Relaxed structures from a DFT study of an O vacancy near the interface of nitrided SiO2 on 4H-SiC(11-20)

They can include metastable forms and reference structures, such as a clean host or a free molecule. Learned potentials proposed many of the starting structures, and made any amorphous part.

A periodic cell (C136H8N24O119Si214), relaxed in HSE06:
501
Lattice="10.6618 10.0772 0 -10.6618 10.0772 0 0.2082 1.0451 27.3764" pbc="T T T"
Si -8.032 10.249 0.614
Si 2.629 10.248 0.616
C -7.943 12.21 0.58
C 2.719 12.209 0.581
Si 0.945 2.884 0.656
Si -0.716 5.391 0.692
Si -4.466 7.82 0.724
Si 6.197 7.818 0.729
C -4.365 9.694 0.717
C 6.301 9.692 0.721
Si -2.657 10.491 0.732
Si 8.012 10.485 0.747
Si 0.945 12.962 0.653
Si -0.722 15.471 0.676
Si 4.586 5.287 0.798
Si 0.935 7.844 0.791
Si -4.406 12.934 0.803
Si 6.26 12.931 0.807
Si 4.588 15.362 0.797
Si 0.936 17.923 0.785
N -4.454 4.604 0.918
N 0.868 4.645 0.869
N -6.034 7.035 0.924
N 4.628 7.037 0.927
N -0.65 7.138 0.918
N -9.658 9.607 0.87
N 1.003 9.606 0.87
N -2.822 12.235 0.933
N 7.843 12.231 0.936
N -4.457 14.684 0.916
N 0.864 14.724 0.859
N -0.65 17.217 0.913
C 0.037 2.129 2.147
C -1.731 4.669 2.135
C -7.045 9.658 2.139
C 3.617 9.659 2.141
C 0.036 12.207 2.145
C -1.732 14.748 2.126
Si 0.074 0.239 2.186
Si -1.754 2.779 2.193
C 3.577 4.642 2.234
Si -3.5 5.285 2.212
Si 1.813 5.274 2.216
C -3.456 7.172 2.162
C 1.876 7.154 2.234
C 7.206 7.172 2.165
Si -7.015 7.751 2.219
Si -1.682 7.8 2.192
Si 3.647 7.752 2.222
C -1.702 9.704 2.157
C 8.961 9.701 2.17
Si -5.29 10.342 2.214
Si 0.072 10.318 2.184
Si 5.373 10.341 2.217
Si -7.085 12.822 2.215
Si 3.577 12.821 2.216
Si -1.756 12.858 2.189
C 3.576 14.718 2.232
Si -3.501 15.362 2.211
Si 1.811 15.351 2.209
C 1.875 17.231 2.228
Si -1.681 17.876 2.192
C -5.322 12.224 2.261
C 5.34 12.223 2.264
Si 0.915 2.751 3.732
Si -0.842 5.284 3.733
Si -4.363 7.798 3.739
Si 6.299 7.798 3.742
C -4.376 9.69 3.736
C 0.937 9.687 3.75
C 6.286 9.69 3.741
Si -7.944 10.294 3.719
Si -2.594 10.327 3.738
Si 2.717 10.295 3.72
Si 8.068 10.325 3.744
C -7.973 12.194 3.737
C 2.689 12.194 3.738
Si 0.915 12.829 3.731
Si -0.842 15.361 3.727
C 0.931 4.644 3.758
C -4.38 4.66 3.769
Si 4.493 5.274 3.771
C -6.143 7.174 3.774
C -0.831 7.185 3.758
C 4.519 7.174 3.777
Si 0.957 7.794 3.763
C -9.724 9.686 3.75
C -2.601 12.229 3.76
C 8.06 12.228 3.763
Si -4.393 12.844 3.773
Si 6.269 12.844 3.776
C -4.379 14.738 3.769
C 0.931 14.721 3.753
Si 4.491 15.351 3.77
C -0.83 17.261 3.757
Si 0.958 17.87 3.761
Si 0.059 0.238 5.29
C 0.047 2.131 5.283
Si -1.725 2.761 5.297
C 3.603 4.639 5.296
C -1.724 4.65 5.278
Si -3.498 5.282 5.296
Si 1.826 5.272 5.29
C -3.485 7.176 5.28
C 1.843 7.169 5.293
C 7.178 7.176 5.281
Si -7.041 7.795 5.295
Si -1.712 7.799 5.29
Si 3.621 7.795 5.297
C -7.047 9.684 5.269
C -1.717 9.688 5.28
C 3.614 9.685 5.272
C 8.945 9.688 5.284
Si -5.268 10.315 5.278
Si 0.059 10.316 5.29
Si 5.393 10.315 5.282
C -5.282 12.21 5.295
C 0.048 12.209 5.282
C 5.379 12.21 5.298
Si -7.064 12.826 5.28
Si -1.724 12.838 5.295
Si 3.598 12.826 5.282
C -1.723 14.727 5.275
C 3.602 14.716 5.295
Si 1.826 15.349 5.287
Si -3.497 15.36 5.296
C 1.844 17.246 5.291
Si -1.711 17.876 5.29
Si 0.94 2.754 6.82
C -4.388 4.647 6.83
C 0.942 4.643 6.825
Si -0.831 5.278 6.818
Si 4.498 5.274 6.827
C -6.155 7.17 6.83
C -0.823 7.172 6.822
C 4.507 7.171 6.831
Si -4.38 7.797 6.814
Si 0.953 7.795 6.823
Si 6.282 7.797 6.816
C -9.713 9.683 6.83
C -4.383 9.685 6.814
C 0.948 9.684 6.83
C 6.278 9.685 6.819
Si -7.939 10.314 6.816
Si -2.606 10.318 6.819
Si 2.723 10.314 6.819
Si 8.055 10.318 6.822
C -7.946 12.207 6.823
C -2.614 12.212 6.831
C 2.716 12.207 6.826
C 8.047 12.212 6.833
Si -4.391 12.836 6.826
Si 0.941 12.832 6.82
Si 6.27 12.835 6.83
C -4.387 14.725 6.829
C 0.942 14.72 6.824
Si -0.83 15.355 6.816
Si 4.497 15.351 6.828
C -0.822 17.249 6.821
Si 0.953 17.871 6.822
C -3.486 7.171 8.344
C 7.176 7.172 8.345
Si -5.272 10.317 8.348
C 1.845 17.246 8.35
C 0.052 2.129 8.357
Si -1.724 2.754 8.368
C -1.721 4.643 8.356
C 3.608 4.644 8.36
Si -3.495 5.278 8.359
Si 1.833 5.274 8.357
C 1.844 7.169 8.35
Si -7.043 7.795 8.363
Si -1.711 7.794 8.353
Si 3.619 7.795 8.364
C -7.048 9.685 8.357
C -1.714 9.684 8.356
C 3.613 9.685 8.361
C 8.947 9.683 8.358
Si 0.061 10.314 8.372
Si 5.389 10.317 8.355
C -5.28 12.211 8.354
C 0.054 12.206 8.358
C 5.381 12.21 8.36
Si -7.056 12.832 8.363
Si -1.722 12.832 8.366
Si 3.606 12.832 8.367
C -1.721 14.72 8.354
C 3.608 14.721 8.361
Si -3.494 15.356 8.359
Si 1.833 15.351 8.356
Si -1.711 17.871 8.352
Si 0.061 20.39 8.371
Si 0.936 2.748 9.897
C -4.386 4.646 9.894
C 0.942 4.638 9.89
Si -0.834 5.27 9.893
Si 4.503 5.277 9.89
C -6.144 7.172 9.897
C -0.816 7.166 9.881
C 4.517 7.173 9.898
Si -4.37 7.796 9.878
Si 0.961 7.79 9.883
Si 6.292 7.797 9.88
C -9.709 9.679 9.918
C -4.377 9.684 9.875
C 0.953 9.68 9.921
C 6.283 9.685 9.885
Si -7.934 10.311 9.903
Si -2.601 10.315 9.895
Si 2.729 10.311 9.909
Si 8.06 10.315 9.896
C -7.947 12.206 9.906
C -2.615 12.208 9.905
C 2.716 12.207 9.913
C 8.045 12.208 9.906
Si -4.391 12.836 9.885
Si 0.937 12.826 9.899
Si 6.269 12.835 9.892
C -4.385 14.725 9.894
C 0.942 14.715 9.889
Si -0.833 15.347 9.891
Si 4.503 15.353 9.892
C -0.815 17.242 9.878
Si 0.962 17.867 9.883
C 0.045 2.121 11.43
C -1.734 4.634 11.436
C 3.623 4.651 11.423
Si -3.506 5.278 11.43
Si 1.838 5.262 11.417
C -3.476 7.175 11.403
C 1.858 7.17 11.4
C 7.187 7.177 11.404
Si -7.022 7.792 11.44
Si -1.691 7.794 11.413
Si 3.639 7.792 11.439
C -7.042 9.689 11.446
C -1.713 9.687 11.434
C 8.948 9.685 11.432
Si -5.256 10.319 11.405
Si 5.406 10.318 11.422
C -5.276 12.22 11.413
C 0.049 12.2 11.434
C 5.387 12.218 11.425
Si -7.065 12.835 11.446
C -1.733 14.712 11.434
C 3.624 14.727 11.427
Si 1.84 15.339 11.417
Si -3.505 15.358 11.431
C 1.86 17.245 11.401
Si -1.688 17.871 11.41
Si -1.737 2.74 11.454
C 3.62 9.689 11.454
Si 0.065 10.304 11.475
Si -1.736 12.817 11.454
Si 3.599 12.835 11.454
Si 0.063 20.379 11.47
Si -0.813 5.278 12.942
C -0.764 7.165 12.937
C -4.358 9.687 12.941
Si -0.811 15.355 12.939
C -0.759 17.242 12.931
Si 0.895 2.713 12.993
C 0.934 4.616 12.958
Si 4.485 5.281 12.981
C -6.096 7.163 13.002
C 4.564 7.164 13
Si -4.332 7.791 12.959
Si 1.001 7.785 12.952
Si 6.331 7.791 12.961
C 6.309 9.686 12.962
Si -7.947 10.329 12.991
Si -2.581 10.294 13
Si 2.724 10.328 13.005
Si 8.085 10.293 12.998
C -7.992 12.213 13.021
C -2.637 12.2 13.029
C 2.679 12.212 13.036
C 8.028 12.197 13.029
Si -4.407 12.843 12.966
Si 0.9 12.79 12.999
Si 6.258 12.832 12.98
C -4.391 14.733 13.01
C 0.938 14.694 12.959
C 6.273 14.726 13.008
Si 4.49 15.356 12.985
Si 1.009 17.859 12.955
C 0.963 9.673 13.079
C 0.96 19.747 13.071
N 2.017 7.095 14.206
N -5.437 12.213 14.236
N -3.32 17.213 14.249
N 2.031 17.171 14.213
N -0.081 1.999 14.305
N 3.491 4.615 14.287
N -3.325 7.132 14.252
N -1.64 9.573 14.333
N 9.023 9.574 14.331
N -0.084 12.079 14.307
N 5.246 12.191 14.269
N 3.503 14.686 14.297
Si -3.412 5.377 14.449
Si 1.885 5.364 14.385
Si -1.715 7.812 14.412
Si 5.385 10.425 14.41
Si -5.308 10.452 14.355
Si -7.018 12.943 14.446
Si 1.898 15.438 14.384
Si -1.711 17.892 14.4
Si -1.659 2.763 14.519
C -1.656 4.666 14.53
Si -7.06 7.812 14.464
Si 3.588 7.806 14.454
C -7.003 9.678 14.466
C 3.671 9.671 14.482
Si -1.662 12.844 14.519
Si 3.66 12.933 14.465
C -1.659 14.747 14.528
Si -3.417 15.462 14.456
Si -0.058 10.331 14.564
Si -0.056 20.405 14.558
H -7.512 10.034 15.371
H 3.154 10.018 15.386
O 6.371 10.033 15.64
O -4.311 10.121 15.571
O 0.924 5.157 15.703
O -1.007 7.11 15.721
O 0.932 15.231 15.697
O -0.992 17.2 15.704
O -4.196 4.94 15.791
H 8.426 12.346 15.788
H -2.239 12.352 15.788
O -4.209 15.067 15.81
Si -0.673 5.504 15.895
O -6.476 7.307 15.894
O 4.134 7.262 15.88
Si -0.662 15.593 15.874
O -7.521 12.585 15.969
O 3.152 12.583 15.989
O 0.432 9.94 16.1
O 0.426 19.996 16.087
O 4.121 4.665 17.096
O 4.165 14.723 17.124
Si 6.331 9.897 17.234
Si -4.275 10.019 17.152
Si -4.969 15.142 17.215
Si 5.744 15.095 17.214
O -1.109 5.074 17.391
Si -6.022 7.575 17.418
Si 4.517 7.574 17.411
Si -7.353 13.379 17.387
Si 3.347 13.364 17.412
O -1.09 15.187 17.372
O -5.516 9.096 17.601
O 4.956 9.12 17.564
O -2.897 9.357 17.598
Si 0.503 10.028 17.735
Si 0.468 20.029 17.726
O -4.838 6.527 17.771
O 5.729 6.57 17.797
O 6.45 11.383 17.807
O -4.281 11.493 17.759
O 7.517 9.032 17.878
O 1.867 3.53 18.047
O 0.327 11.574 18.146
O 1.918 13.637 18.083
O 0.337 1.412 18.18
O 6.43 14.01 18.189
O -4.289 14.086 18.221
O -8.774 9.411 18.29
O 1.922 9.513 18.321
O 3.285 7.331 18.422
O 3.422 17.429 18.449
O 4.253 12.532 18.479
O -6.465 12.58 18.488
O -0.689 19.192 18.497
O -0.602 9.183 18.579
Si 5.863 12.583 18.686
Si -4.86 12.652 18.69
Si -0.782 15.214 18.95
Si 0.912 2.652 19.015
Si -0.8 5.036 18.974
Si -2.153 9.31 19.021
Si 0.893 12.8 19.014
Si 8.486 9.062 19.181
O 0.421 6.045 19.328
Si -7.91 8.521 19.335
Si 2.692 8.518 19.345
O 0.47 16.181 19.314
O -0.365 3.548 19.425
O -0.374 13.72 19.417
O -2.784 8.049 19.804
O -2.053 15.81 19.769
O -2.066 5.513 19.872
O -2.419 10.617 19.949
O -6.706 9.34 20.036
O 3.947 9.235 20.066
O 8.237 10.416 20.069
O -4.383 12.431 20.198
O 6.358 12.376 20.194
O -8.879 12.27 20.291
O 1.716 12.314 20.308
O 1.74 7.928 20.513
O 1.846 17.996 20.531
Si -2.193 17.21 20.626
Si 0.634 6.788 20.753
Si -2.254 6.87 20.757
Si 0.692 16.904 20.751
Si 7.196 11.248 20.995
Si -3.475 11.328 20.955
O -0.791 7.39 21.24
O -0.71 17.57 21.225
Si -6.109 9.802 21.461
Si 4.509 9.796 21.466
O -4.533 10.2 21.463
O 6.089 10.16 21.485
O 3.694 11.15 21.727
Si 2.307 11.949 21.746
O -6.949 11.12 21.828
Si -8.331 11.93 21.756
O 1.017 5.717 21.909
O 1.041 15.816 21.899
O -3.197 16.908 21.883
O -3.226 6.618 22.011
O 8.034 12.041 22.137
O -2.625 12.117 22.086
O -6.348 8.603 22.517
O -9.504 11.074 22.485
O 1.169 11.067 22.492
O 4.236 8.665 22.579
O -8.007 13.251 22.638
O 2.658 13.251 22.645
O -0.999 4.126 22.658
O -0.942 14.22 22.68
O -3.598 14.444 22.794
O 6.987 14.306 22.95
Si -2.355 3.285 23.047
Si -2.343 13.431 23.003
Si -3.774 16.022 23.146
Si 0.166 5.161 23.174
Si 0.208 15.274 23.179
Si -3.835 5.81 23.288
O 5.339 6.397 23.454
O -5.369 6.326 23.551
Si -5.731 7.903 23.831
Si 4.921 7.937 23.838
O -0.485 6.372 23.993
O -0.429 16.499 23.99
O -4.278 8.541 24.065
O 6.361 8.6 24.084
Si -9.652 10.866 24.08
Si 0.994 10.882 24.086
Si 2.316 3.404 24.202
O 1.195 4.545 24.244
Si 2.325 13.489 24.208
O 1.242 14.666 24.25
O -0.565 10.802 24.423
O -8.779 9.604 24.538
O 10.123 10.758 24.453
O -2.177 12.909 24.537
O -2.937 16.161 24.54
O 1.855 9.618 24.565
O 8.566 12.884 24.578
O -2.977 6.008 24.657
O -9.01 12.149 24.827
O 1.631 12.171 24.828
O -3.127 10.539 25.009
Si -1.574 6.678 25.123
O -6.674 8.248 25.115
O 3.974 8.232 25.132
O -1.785 8.277 25.053
O 7.548 10.557 25.053
O -7.069 13.84 25.107
O 3.611 13.818 25.11
Si -1.549 16.795 25.093
O -1.779 18.392 25.054
Si -3.24 8.951 25.202
Si 7.419 8.969 25.218
Si 8.885 11.439 25.214
Si -1.822 11.467 25.174
Si -7.827 9.187 25.772
Si 2.824 9.185 25.78
O -1.137 6.146 26.59
O -3.759 8.422 26.63
O 6.908 8.412 26.638
O -7.281 10.497 26.625
O 3.379 10.495 26.628
Si -6.623 14.077 26.638
Si 4.045 14.071 26.641
O -1.148 16.241 26.566
H 0.413 3.621 26.797
O 1.882 8.372 26.813
O -1.536 11.448 26.759
O 9.166 11.424 26.798
H 0.413 13.695 26.794
O 1.884 18.457 26.804
O 4.111 5.625 26.867
O -5.074 13.556 26.851
O 5.593 13.551 26.856
O 4.115 15.696 26.865
H -4.699 11.083 27.204
H 5.971 11.085 27.208
